First-principles data

- Na2BeB2O5 (C2/c), N on O's site, site 4e at 0 0.43 0.25: r2SCAN with HSE06 band edges (0/−) charge transition level above the VBM 3.33 eV, (0/−) charge transition level below the CBM 3.43 eV
- monoclinic HfO2 (P21/c), interstitial H next to interstitial O: HSE06 (3+/+) charge transition level above the VBM 0.67 eV, (3+/+) charge transition level below the CBM 5.05 eV